AlN (P63mc, hexagonal), ordered Sc-for-Al substitution (1 per 6 Al sites), wurtzite-type, uncharged Al5ScN6 cell in space group P31m, [0001] tensile loading with all other stresses relaxed to zero / RPBE (remark: not checked against measurements; earlier instabilities weren't tested) / tensile σ_ideal (first true-stress peak): 30.5 GPa / engineering strain at the peak of the tensile stress–strain curve: 15 % / change in ideal tensile strength relative to the pure host: -14.1 %